| formula | symmetry | case | functional | remark | result |
|---|---|---|---|---|---|
| hydroxyl-covered (0001) facet of hexagonal-phase La2O3 (10.0 OH/nm²) | - | band of the O-H stretch of weakly hydrogen-bonded OH bonded to Hf and two La (one mode per cell) at the reacting site after the step O-H* + O-HfCl3* → (O)2HfCl2* + HCl (earlier: HfCl4 binds at O-H and loses Cl as HCl), 1.2 nm² cell | DFT (PBEsol) | not checked against measurements; one of several forms of this termination; the product may have lower forms; rough, from few k-points | infrared intensity (per cell, summed over both in-plane directions) 1400 km/mol |
| reaction Ni(Me-amd)2(g) + 7 CH3CH2OH(g) → Ni(s) + 7 CH2CHOH(g) + 2 N2(g) + 8 CH4(g) | - | Me-amd: N,N'-dimethylacetamidinate | ωB97M-V with measured sublimation enthalpies | this method missed its lab check | reaction enthalpy at 298 K 0.40 eV |
| wurtzite AlN | P63mc | B on Al's site next to a vacancy of Al, charge -1, spin 1, about C1 symmetry, nucleus: Al with 4 N at 1.88 to 1.94 Å, 1.94 Å from the atom with the most spin | r2SCAN on HSE06 geometries | - | quadrupole coupling eQVzz/h of ²⁷Al 4.75 MHz; net spin on the atom (in its Voronoi cell) -0.003 electrons |
| amorphous ternary oxide containing gallium and zinc in a mole ratio of 5 to 1 | - | O atom (bonded to 2 Ga and 1 Zn; 2.87 Å from the defect) at two interstitial H from a split H2 (charge 0; as one H on metal and a hydroxyl; the metals nearest to either H are Ga at 1.6 Å, Ga at 2.4 Å, Ga at 2.5 Å, Zn at 2.8 Å and Ga at 3.0 Å) | LAK on r2SCAN geometries | such values missed their lab check; a learned potential made the glass | quadrupole coupling C_Q of ¹⁷O 5.62 MHz |
| Ge dangling bond with two Ge and one Si back-bond near the SiO2/Si0.25Ge0.75(001) interface, the Si0.25Ge0.75 relaxed | - | 0.5 Å into the Si0.25Ge0.75 from interface 2, total charge 0, reaction: Ge-H → H in one of that atom's back bonds | HSE06 + transition-state theory with a kT/h prefactor | one path at one site in one model; this method missed its lab check | log10 of the zero-point-corrected forward rate per second (at 125 °C) -4.7; log10 of the zero-point-corrected forward rate per second (at 400 °C) 2.7 |
| reactant adduct in the vapor-phase protolysis step In(CH3)(OH)2 + H2O → In(OH)3 + CH4 | - | singlet | ωB97X-D3(BJ) | - | H-C distance (bond that the reaction forms) 4.09 Å; H-C Mayer bond order (bond that the reaction forms) 0.00 |
| a single Ta adatom at a B step (with a triangular microfacet) of Co(0001) | - | - | transition-state theory on r2SCAN+rVV10 with RPBE's prefactor | this method missed its lab check on barriers; the prefactor is assumed, and may be tenfold off | rate per path of descending the step by exchange (25 °C) 2.8e+08 s⁻¹; rate per path of descending the step by exchange (100 °C) 1.7e+09 s⁻¹; rate per path of descending the step by exchange (250 °C) 1.3e+10 s⁻¹; rate per path of descending the step by exchange (400 °C) 3.9e+10 s⁻¹ |
| Cl/Si(100)-(2×1) with Cl-Si-Si-Cl dimers | - | etch step Cl2(g) → Cl (held as an anion, near the surface but with no covalent bond to it) + Cl (on the site's neighbour Si and the site's own Si), with the surface's Si-Si (the named bond) parted (the first reaction of Cl2 near the Si-Si back bond of (*Ge)(*Si)SiCl2; once the site has reacted with 1 Cl2; Ge in place of one of the site's Si neighbours), 1.18 nm² cell | r2SCAN+rVV10 | not checked against measurements; includes the strain of a crowded layer | adsorption energy before reaction (negative if bound) -0.22 eV; reaction energy (from the separated reactants to the product) 0.25 eV |
| SiC (polytype 3C, space group F-43m, dopant Pb, C-site dopant occupancy 6.25%, concentration 3.0×10²¹ cm⁻³) | - | periodic array of neutral dopants, at the undoped r2SCAN lattice, no spin-orbit coupling | DFT (r2SCAN) | not checked against measurements; the doped cell is a semimetal; the conduction band edge is ill-defined | shift on doping of the lowest level into which the conduction band edge splits -0.887 eV; spectral weight of the lowest level into which the conduction band edge splits 29 %; shift on doping of the second-lowest level into which the conduction band edge splits 0.280 eV; spectral weight of the second-lowest level into which the conduction band edge splits 62 % |
| Si0.5Ge0.5(100), with OH on each dimer's Si and H on its Ge, on alternate sides of the row | - | band of the bend of OH bonded to Si (mixed with the Si-O stretch of OH bonded to Si; motion of the slab's own bonds; one mode per cell) at the reacting site after the step O-H* + Hf(NMe2)4 → O-Hf(NMe2)3* + HNMe2, 1.2 nm² cell | r2SCAN+rVV10 | one random arrangement of the alloy; the product may have lower forms | harmonic wavenumber 886 cm-1 |
| gaseous ZnEt2(py) | - | name: diethyl(pyridine)zinc | G0W0@ωB97X-D3(BJ)//ωB97X-D3(BJ) | - | binding energy of occupied level 1 (counted from the highest, with levels of like energy grouped) 8.0 eV |
| pristine β-Ga2O3(010) | - | surface Ga atom (bonded to 3 O, and to Cl of the adsorbate; level with the adsorbate-free surface's top heavy atom; one of 2 alike) beside intact adsorbed HfCl4, coverage 0.73 per nm² | r2SCAN+rVV10 | the surface is metastable, as it has a lower form; at best metastable, as a reacted form is lower; a bond of the surface opens | shortest bond length Ga-O 1.82 Å; longest bond length Ga-O 1.88 Å; bond length Ga-Cl (to the adsorbate) 2.27 Å |
| orthorhombic RhSi | Pnma, orthorhombic | Mo atom occupying a Si lattice site (Mo_{Si}) | DFT (r2SCAN) | - | Bader charge of Mo 1.00 e; magnetic moment of Mo 0 μB; relaxation volume 7.1 Å³; shortest Mo-Rh distance 2.41 Å; shortest Mo-Si distance 2.68 Å |
| rutile SnO2 | P42/mnm | S on O's site, net spin 0 μB at charge +6 and 1 μB at charge +5, in a metastable form at charge +5 | hybrid DFT (HSE06) | it has rearranged away from the named sites; one charge is never the lowest (negative U); the same atoms are lower as another defect; an unsure charge correction | mass-weighted displacement ΔQ between the charge states (+6/+5) 6.04 amu^½ Å; largest displacement of an atom between the charge states (+6/+5) 0.62 Å |
| ZnO(0001) (wurtzite, hydroxylated, 5.6 bridging OH/nm²) | - | S atom (bonded to H and C, and to Zn of the surface; donating an H bond to O) of intact adsorbed EtSH, coverage 0.92 per nm² | r2SCAN ΔSCF on r2SCAN+rVV10 geometries | its lab check passed, but had no case like this; the slab has an unscreened polarization field; the slab's own field lowers the top's lines by roughly 0.2 eV against the substrate's; at best metastable, as a reacted form is lower; a bond of the surface opens | core-level S 2p3/2 binding energy (from the vacuum level of the adsorbate-free surface, calibrated to one measured line) 167.32 eV |
| Ge (Fd-3m) with Be on 0.781% of the Ge sites (3.4×10²⁰ cm⁻³) | - | periodic array of neutral dopants, at the undoped r2SCAN lattice, site symmetry -43m | DFT (r2SCAN) | not checked against measurements | mean nearest-neighbor distance of Be 2.259 Å; displacement of Be from the lattice site 0.00 Å; mean nearest-neighbor distance of the replaced atom in the undoped host 2.458 Å |